{"formula": "BaIrPtS6", "sg": "No. 149", "xc": "LAK", "density of states within about 0.2 eV of the Fermi level [states/eV per atom]": 0.883}
{"formula": "UAsTe", "sg": "No. 129", "xc": "MVS", "density of states within about 0.2 eV of the Fermi level [states/eV per atom]": 0.884, "spin polarisation near the Fermi level [%]": 80.47, "largest spin moment on one atom [μB]": 2.319, "experimental value": "UAsTe (UGeTe type, I4/mmm): ordered moment = 1.6 μB (for U)"}
{"formula": "NiO", "sg": "Fm-3m", "case": "+1.6% biaxial strain in the (001) plane, other dimensions held", "xc": "r2SCAN meta-GGA", "remark": "not the ground state", "lowest optical phonon at the zone centre (negative if imaginary) [cm⁻¹]": 218.2}
{"formula": "WRu2Co", "sg": "Pmm2", "xc": "SevenNet-l3i5 (machine-learned potential)", "remark": "without LO-TO splitting", "highest zone-center phonon frequency [cm⁻¹]": 233}
{"formula": "Ba3NiN2O", "sg": "No. 123", "xc": "r2SCAN+SOC", "largest spin moment on one atom [μB]": 1.024, "largest orbital moment on one atom, in size [μB]": 0.018}
{"formula": "Na2MnSnO4", "sg": "P2/m", "case": "spins alternating (100) planes", "xc": "r2SCAN meta-GGA", "computed band gap [eV]": 0.36}
{"formula": "Zr3TaC2", "sg": "No. 164", "xc": "HSE06 hybrid DFT", "computed band gap [eV]": 0.00}
{"formula": "Cs3TaSe4", "sg": "No. 121", "case": "at 1.5 gigapascals", "xc": "MS-PBEl", "mean electron effective mass [electron masses]": 0.98}
{"formula": "Pb2CaNSb", "sg": "No. 123", "xc": "PET-OMat-S (machine-learned potential)", "remark": "without LO-TO splitting", "highest zone-center phonon frequency [cm⁻¹]": 367}
{"formula": "ordered CaHf0.5Ti0.5O3", "sg": "No. 124", "xc": "AK13", "computed band gap [eV]": 3.34}
{"formula": "TiP-type HfAs", "xc": "r2SCAN meta-GGA", "reflectance at 589 nm [%]": 53.50, "refractive index at 589 nm": 2.665, "refractive index at 193 nm": 2.127, "extinction coefficient at 193 nm": 2.332}
{"formula": "HfIrSb", "sg": "P4/nmm", "xc": "optPBE-vdW", "remark": "doubtful", "density of states within about 0.4 eV of the Fermi level [states/eV per atom]": 0.355}
{"formula": "Ti2MnPt2CuSn2", "sg": "No. 115", "xc": "DFT (PBEsol)", "bulk modulus [GPa]": 145}
{"formula": "ScBiO4", "sg": "No. 65", "case": "+1% (010) biaxial strain, out-of-plane dimension fixed", "xc": "HSE06 hybrid DFT", "computed band gap [eV]": 1.67}
{"formula": "AuNiP", "sg": "P4/nmm", "xc": "MACE-MPA-0 (machine-learned potential)", "remark": "doubtful: the cell is unstable against strain in DFT", "elastic constant C11 [GPa]": 139.3, "elastic constant C12 [GPa]": 87.41, "elastic constant C13 [GPa]": 90.79, "elastic constant C33 [GPa]": 146.3, "elastic constant C44 [GPa]": -8.63}
{"formula": "MgLaIrGe2", "sg": "No. 119", "case": "uniaxial strain ∥ [001]: +2.4%", "xc": "PET-MAD-S 1.6 (machine-learned potential)", "energy relative to the unstrained cell [meV/atom]": 2.087, "uniaxial stress, positive in tension [GPa]": 1.462}
{"formula": "Ga2GeN", "sg": "No. 194", "case": "at 3 gigapascals", "xc": "BEEF-vdW", "volume [Å³ per atom]": 14.4}
{"formula": "HgMnCl6", "sg": "No. 12", "xc": "r2SCAN+rVV10", "volume [Å³ per atom]": 23.7}
{"formula": "NaSbSeTe", "sg": "R3m", "xc": "DFT (PBEsol)", "volume [Å³ per atom]": 28.0}
{"formula": "ordered Mg0.2Cd0.6Zn0.2S0.6Se0.4", "sg": "No. 1", "case": "P1 ordering, 47% unlike pairs", "xc": "HISS", "remark": "doubtful: it includes the strain energy of another functional's geometry", "energy relative to the Cm order with 37% unlike pairs [meV/atom]": -11.14}
{"formula": "VAsO5", "sg": "P4/nmm", "xc": "HSE06+D3", "density [g/cm³]": 3.807, "mean distance to the nearest neighbour [Å]": 1.650, "lattice constant a [Å]": 6.382, "lattice constant c [Å]": 4.409, "mean distance from the As site to its 4 nearest neighbours [Å]": 1.686}
{"formula": "BaNiPb3", "sg": "No. 107", "xc": "vdW-DF-C09", "volume [Å³ per atom]": 27.5}
{"formula": "C16H10HgN4S4", "sg": "No. 5", "case": "(001) in-plane biaxial strain of -1.6%", "xc": "r2SCAN+D3(BJ)", "remark": "doubtful", "mean electron effective mass [electron masses]": 0.68}
{"formula": "Ni2AuSn2", "sg": "P3m1", "xc": "DFT (PBEsol)", "density of states within about 0.2 eV of the Fermi level [states/eV per atom]": 0.407}